Simulation summary

Task: estimate the DD-PBE0 result for C12H10Cl2ZnN2O4 in P-1 (-1.5% uniaxial strain along [100]).
Answer: calculated energy band gap 5.10 eV

Task: estimate the GGA-PBEsol result for Cu2Pt2IrCo in C2/m, monoclinic.
Answer: calculated energy band gap 0.00 eV

Q: What does HSE give for SrP in P63/mmc, hexagonal (initially NiAs-type)?
A: The calculated energy band gap is 0.00 eV.

Task: estimate the HSE03 result for Pd2ZrMg in P63/mmc, hexagonal.
Answer: calculated energy band gap 0.00 eV